First-principles data

* L12 Al₃Sc (Pm3̄m, no. 221), Ag substituting for Sc (Ag_Sc): PBEsol (remark: not checked against measurements) principal value of the isotropic elastic dipole tensor, P (positive = expansive) 0.6 eV